With r²SCAN, we obtain for the (30-31) face of CaCu5 (#191) a WF of 3.71 eV.
Calculations on the (110) face of Ca8Y (#139) with r²SCAN yield a WF of 2.73 eV.
With r²SCAN, we obtain for the (112) surface of Y3Au4Al7 (C2/m) a WF of 4.09 eV.
With r²SCAN, we obtain for the (001) face of CrGa2 (#123) a WF of 3.99 eV.
With r²SCAN, we obtain for the (021) surface of Ra5YO6 (C2/m) a WF of 2.39 eV.
With r²SCAN, we obtain for the (10-10) face of Y2PdAs2 (#186) a WF of 3.91 eV.
With RPBE, we obtain for the (100) face of Ni5B2 (#15) (without spin polarization) a WF of 4.04 eV.
Calculations on the (110) face of MnBe2Si (#119) with r²SCAN yield a WF of 4.59 eV.
Calculations on the (10-14) face of La2N (#166) with r²SCAN yield a WF of 2.66 eV.
Calculations on the (211) surface of VFe (Pm-3m) with r²SCAN yield a WF of 4.04 eV.
Calculations on the (105) face of BiIn2Te3 (#71) with RPBE yield a WF of 4.30 eV.
Calculations on the (201) face of NbW4 (#12) with r²SCAN yield a WF of 4.05 eV.
Calculations on the (0001) surface of PrSiI (P-3m1) with r2SCAN+rVV10 yield a WF of 4.45 eV.
Calculations on the (10-12) surface of Nb2Mo3Ga3 (P63/mcm) with r²SCAN yield a WF of 4.30 eV.
With r²SCAN, we obtain for the (111) face of Ta5Ga3 (#140) a WF of 4.41 eV.
Calculations on the (20-1) surface of Er3PdSn3 (C2/m) with r²SCAN yield a WF of 3.35 eV.
Calculations on the (21-31) face of FeCo6 (#148) with r²SCAN yield a WF of 5.07 eV.
With r²SCAN, we obtain for the (201) face of YGa6 (#125) a WF of 4.22 eV.
Calculations on the (010) face of Sr2Ga3 (#63) with r²SCAN yield a WF of 2.53 eV.
With r²SCAN, we obtain for the (211) surface of cubic perovskite BaMoO3 (Pm-3m) a WF of 3.30 eV.
Calculations on the (10-13) face of Zr2TaB6 (#191) with r²SCAN yield a WF of 4.25 eV.
With r2SCAN+rVV10, we obtain for the (110) face of Cu3Au-type Pt3Sn a WF of 4.98 eV.
With r²SCAN, we obtain for the (0001) face of Y2Co7 (#166) a WF of 2.79 eV.
With PBEsol, we obtain for the (110) face of tetragonal PtO a WF of 6.00 eV.